DFT results

Calculations on the (100) facet of Pr$_{2}$Ta$_{2}$O$_{7}$Cl$_{2}$ (#12) (outermost layer Cl (out of OCl), subsurface Pr, O (out of OCl) and O) with r2SCAN yield a surface relaxation Δz of the outer Cl atoms (relative to the slab center, outward positive) of -0.14 Å. With r2SCAN, we obtain for the (101) facet of aragonite-type SrCO$_{3}$ (outermost layer 2 O, subsurface SrC) a surface relaxation Δz of the outer O atoms (relative to the slab center, outward positive) of -0.09 Å. With r²SCAN+rVV10, we obtain for the (110) surface of Sn3BiAs4 (Cmmm) (ending in half a plane of SnBi over 2 As) a surface relaxation Δz of the outer Bi atoms (relative to the slab center, outward positive) of -0.18 Å and a surface relaxation Δz of the outer Sn atoms (relative to the slab center, outward positive) of -0.23 Å. With r2SCAN, we obtain for the (001) facet of K$_{2}$NaTlO$_{3}$ (#14) (outermost layer 2 O, subsurface NaTl) a surface relaxation Δz of the outer O atoms (relative to the slab center, outward positive) of -0.94 Å. Calculations on the (110) facet of La$_{3}$CuN$_{3}$ (#123) (outermost layer La$_{3}$CuN$_{3}$, subsurface La$_{3}$CuN$_{3}$) with r2SCAN yield a surface relaxation Δz of the outer La atoms (relative to the slab center, outward positive) of -0.08 Å, a surface relaxation Δz of the outer N atoms (relative to the slab center, outward positive) of -0.18 Å and a surface relaxation Δz of the outer Cu atoms (relative to the slab center, outward positive) of -0.12 Å. With r2SCAN, we obtain for the (01-12) facet of Ba$_{3}$WO$_{6}$ (#148) (outermost layer Ba, subsurface BaO$_{2}$) a surface relaxation Δz of the outer Ba atoms (relative to the slab center, outward positive) of -0.56 Å. With r²SCAN+U, we obtain for the (001) facet of monazite CePO$_{4}$ (outermost layer O, subsurface 2 O) a surface relaxation Δz of the outer O atoms (relative to the slab center, outward positive) of -0.03 Å. Calculations on the (010) facet of thortveitite-type Sc$_{2}$Ge$_{2}$O$_{7}$ (outermost layer Sc, subsurface 2 O) with r2SCAN yield a surface relaxation Δz of the outer Sc atoms (relative to the slab center, outward positive) of -0.30 Å.